Calculated properties

We ran r2SCAN+rVV10 on H-phase Ti2AlN(0001) grown on cubic SiGe(110) (remark: this method failed a lab check: work of separation) and found that its ideal work of separation (W_sep) is 3.84 J m-2.

We ran r2SCAN+rVV10 on cubic scandium monoselenide (100) grown on γ-Ca2GeO4(010) (remark: this method failed a lab check: work of separation) and found that its ideal work of separation (W_sep) is 0.998 J m-2.

We ran r2SCAN+rVV10 on cubic aluminum antimonide (110) grown on trigonal CaMg2Sb2(10-11) and found that its ideal work of separation (W_sep) is 0.390 J m-2, its minimum distance across the interface d_min is 2.78 angstrom and its interfacial dipole is 1.04 eV.

We ran r2SCAN+rVV10 on orthorhombic zinc orthostannate (101) [spinel (111)] grown on hexagonal gallium(II) sulfide (0001) and found that its ideal work of separation (W_sep) is 0.438 J m-2, its minimum distance across the interface d_min is 2.23 angstrom and its interfacial dipole is 1.97 eV.

When Fm-3m Pt(111) on P63/mmc WB2(0001) is calculated with r2SCAN+rVV10, the ideal work of separation (W_sep) is 5.30 J m-2, the minimum distance across the interface d_min is 2.56 angstrom and the contact potential difference V_CPD is 0.210 eV.

We ran r2SCAN+rVV10 on bilayer CoC2N2S2 and found that its work of adhesion (Wad) is 0.222 J m-2, its ks is 12.1 GPa/nm and its interlayer gap measured between outermost atom centers is 2.72 angstrom.

We ran r2SCAN+rVV10 on orthorhombic CaNb2O4(100) grown on hexagonal YCuO2(11-20) and found that its ideal work of separation (W_sep) is 1.42 J m-2, its minimum distance across the interface d_min is 2.08 angstrom and its interfacial dipole is 1.46 eV.

We ran r2SCAN+rVV10 on monoclinic lead sesquioxide (100) grown on B3 beryllium telluride (110) and found that its ideal work of separation (W_sep) is 1.19 J m-2, its minimum distance across the interface d_min is 1.48 angstrom and its interfacial dipole is -1.08 eV.

We ran r2SCAN+rVV10 on orthorhombic CsS(010) grown on monoclinic yttrium oxyorthogermanate (20-1) and found that its ideal work of separation (W_sep) is 0.525 J m-2, its minimum distance across the interface d_min is 2.54 angstrom and its interfacial dipole is -0.377 eV.

When cubic Pd3Sn(100) grown on orthorhombic PdP2O6(210) is calculated with r2SCAN+rVV10 (remark: this method failed a lab check: work of separation), the ideal work of separation (W_sep) is 1.46 J m-2.

We ran r2SCAN+rVV10 on body-centered cubic sodium(100) grown on cubic hafnium carbide (100) and found that its ideal work of separation (W_sep) is 0.876 J m-2, its minimum distance across the interface d_min is 2.52 angstrom and its contact potential difference V_CPD is -1.55 eV.

When α-W(100) grown on B1 magnesium oxide (100) is calculated with r2SCAN+rVV10 (remark: this method failed a lab check: work of separation), the ideal work of separation (W_sep) is 0.957 J m-2.

When trigonal Ti3O(0001) grown on cubic gallium antimonide (111)A is calculated with r2SCAN+rVV10 (remark: this method failed a lab check: work of separation), the ideal work of separation (W_sep) is 2.80 J m-2.

We ran r2SCAN+rVV10 on hexagonal zinc sulfide (10-10) [4H polytype] grown on h-YInO3(11-20) and found that its ideal work of separation (W_sep) is 1.53 J m-2, its minimum distance across the interface d_min is 1.94 angstrom and its interfacial dipole is 1.28 eV.

We ran r2SCAN+rVV10 on hexagonal CaAgAs(10-10) grown on cubic germanium telluride (111) and found that its ideal work of separation (W_sep) is 1.25 J m-2, its minimum distance across the interface d_min is 2.80 angstrom and its interfacial dipole is -1.69 eV.

We ran r2SCAN+rVV10 on orthorhombic YGe3(010) grown on cubic TiRu(100) and found that its ideal work of separation (W_sep) is 4.50 J m-2, its minimum distance across the interface d_min is 2.40 angstrom and its contact potential difference V_CPD is 1.04 eV.